First-principles data

* Sr2GaNbO6 (C2/m, no. 12): r2SCAN shifted to the HSE06 gap zero-frequency electronic refractive index 2.05, electronic contribution to the dielectric constant 4.20, refractive index at 589 nm 2.10, optical anisotropy Δn in the long-wavelength limit 0.008, birefringence value (Δn) at λ = 589 nm 0.008, Abbe's number 32
* tetragonal platinous sulfide: r2SCAN shifted to the HSE06 gap zero-frequency electronic refractive index 3.28, electronic contribution to the dielectric constant 10.7, refractive index at 589 nm 3.76, optical anisotropy Δn in the long-wavelength limit 0.526, birefringence value (Δn) at λ = 589 nm 0.886, photon energy at which the direct absorption coefficient reaches 1 μm⁻¹ 2.13 eV
* Cs2TlI3 (Immm): r2SCAN+rVV10 shifted to the HSE06 gap zero-frequency electronic refractive index 1.89, electronic contribution to the dielectric constant 3.56, refractive index at 589 nm 1.96, optical anisotropy Δn in the long-wavelength limit 0.018, birefringence value (Δn) at λ = 589 nm 0.024, Abbe's number 17
* gudmundite (FeSbS): r2SCAN shifted to the HSE06 gap zero-frequency electronic refractive index 4.19, electronic contribution to the dielectric constant 17.6, refractive index at 589 nm 5.09, optical anisotropy Δn in the long-wavelength limit 0.050, birefringence value (Δn) at λ = 589 nm 0.491, photon energy at which the direct absorption coefficient reaches 1 μm⁻¹ 1.75 eV
* Lu2MoO6 (C2/c): r2SCAN shifted to the HSE06 gap zero-frequency electronic refractive index 2.17, electronic contribution to the dielectric constant 4.72, refractive index at 589 nm 2.24, optical anisotropy Δn in the long-wavelength limit 0.111, birefringence value (Δn) at λ = 589 nm 0.127, Abbe's number 24
* Am(BF4)3 (P63/m, no. 176): r2SCAN shifted to the HSE06 gap zero-frequency electronic refractive index 1.38, electronic contribution to the dielectric constant 1.92, refractive index at 589 nm 1.39, optical anisotropy Δn in the long-wavelength limit 0.003, birefringence value (Δn) at λ = 589 nm 0.003, Abbe's number 120
* C30H18N6 (P-1, no. 2): r2SCAN+rVV10 shifted to the HSE06 gap zero-frequency electronic refractive index 1.92, electronic contribution to the dielectric constant 3.70, refractive index at 589 nm 2.04, optical anisotropy Δn in the long-wavelength limit 0.599, birefringence value (Δn) at λ = 589 nm 0.743, Abbe's number 8.1
* K2CdBiH (P21/m, no. 11): r2SCAN shifted to the HSE06 gap+SOC zero-frequency electronic refractive index 2.88, electronic contribution to the dielectric constant 8.31, refractive index at 589 nm 3.23, optical anisotropy Δn in the long-wavelength limit 0.764, birefringence value (Δn) at λ = 589 nm 0.560, photon energy at which the direct absorption coefficient reaches 1 μm⁻¹ 0.93 eV
* Cu3PSe3S (Cm, no. 8): r2SCAN shifted to the HSE06 gap zero-frequency electronic refractive index 3.23, electronic contribution to the dielectric constant 10.4, refractive index at 589 nm 3.62, optical anisotropy Δn in the long-wavelength limit 0.122, birefringence value (Δn) at λ = 589 nm 0.673, photon energy at which the direct absorption coefficient reaches 1 μm⁻¹ 1.32 eV
* KTl3Co2Cl8 (P-3m1, no. 164): r2SCAN+U+rVV10 shifted to the HSE06 gap zero-frequency electronic refractive index 1.81, electronic contribution to the dielectric constant 3.29, refractive index at 589 nm 1.86, optical anisotropy Δn in the long-wavelength limit 0.078, birefringence value (Δn) at λ = 589 nm 0.085, Abbe's number 28
* LiSn(CO3)(PO4) (P21/m): r2SCAN shifted to the HSE06 gap zero-frequency electronic refractive index 1.60, electronic contribution to the dielectric constant 2.56, refractive index at 589 nm 1.61, optical anisotropy Δn in the long-wavelength limit 0.114, birefringence value (Δn) at λ = 589 nm 0.119, Abbe's number 63
* Sr2TaMoO6 (I4/m): r2SCAN+U shifted to the HSE06 gap zero-frequency electronic refractive index 2.26, electronic contribution to the dielectric constant 5.11, refractive index at 589 nm 2.42, optical anisotropy Δn in the long-wavelength limit 0.057, birefringence value (Δn) at λ = 589 nm 0.095, photon energy at which the direct absorption coefficient reaches 1 μm⁻¹ 2.93 eV
* ZnInGaTe2S2 (C2, no. 5): r2SCAN+rVV10 shifted to the HSE06 gap zero-frequency electronic refractive index 2.67, electronic contribution to the dielectric constant 7.13, refractive index at 589 nm 2.98, optical anisotropy Δn in the long-wavelength limit 0.114, birefringence value (Δn) at λ = 589 nm 0.173, photon energy at which the direct absorption coefficient reaches 1 μm⁻¹ 2.24 eV
* InGa3Se4 (P63mc): r2SCAN+rVV10 shifted to the HSE06 gap zero-frequency electronic refractive index 2.70, electronic contribution to the dielectric constant 7.32, refractive index at 589 nm 2.93, optical anisotropy Δn in the long-wavelength limit 0.019, birefringence value (Δn) at λ = 589 nm 0.037, photon energy at which the direct absorption coefficient reaches 1 μm⁻¹ 1.74 eV
* cubic sodium metatantalate (Pm-3m, no. 221): r2SCAN shifted to the HSE06 gap zero-frequency electronic refractive index 2.05, electronic contribution to the dielectric constant 4.19, refractive index at 589 nm 2.11, Abbe's number 23, photon energy at which the direct absorption coefficient reaches 1 μm⁻¹ 4.57 eV, calculated absorption threshold measured from the band-gap energy 0.81 eV
* Ce2O(AsO4)2 (Cmce, no. 64): r2SCAN shifted to the HSE06 gap zero-frequency electronic refractive index 1.87, electronic contribution to the dielectric constant 3.49, refractive index at 589 nm 1.93, optical anisotropy Δn in the long-wavelength limit 0.175, birefringence value (Δn) at λ = 589 nm 0.195, Abbe's number 17